Computed values

Formula & Space group & Case & Functional & Remark & Defect formation energy [eV] \\
\hline
In2Al5P3Sb4 & Cm & neutral Al-on-P antisite (next to 1 Al and 3 In), 42-atom cell, from the pure elements & HSE06 hybrid DFT & doubtful: it includes the strain energy of another functional's geometry & 2.98 \\
AgCuAsO4 & I-4 & neutral Li interstitial, 28-atom cell, from the pure elements & BEEF-vdW & - & -3.03 \\
Sr2Pd4PAs3 & P-4m2 & neutral Pd-on-As antisite (4-fold site), 40-atom cell, from the pure elements & r2SCAN+SOC & doubtful: it includes the strain energy of another functional's geometry & 1.01 \\
InGa$_{4}$P$_{2}$Sb$_{3}$ & No. 160 & neutral point defect V$_\text{Ga}$ (site 1 of 4), 30-site supercell, all Δμ = 0 relative to the elemental phases & r2SCAN meta-GGA & - & 2.32 \\